First-principles data

1. added chlorine atom in amorphous Ti42Si8N50, averaged over structural models: r2SCAN (remark: not checked against measurements; a most stable site has a host atom moved to another place, and a lower one may have been missed; the glass itself settled at a site, which makes this unsure; a site's energy may be too low, if the glass itself settled; the glass itself settled at a saddle, which makes this unsure; a learned potential made the glass) zero-point correction to the activation energy of diffusion 0.00 eV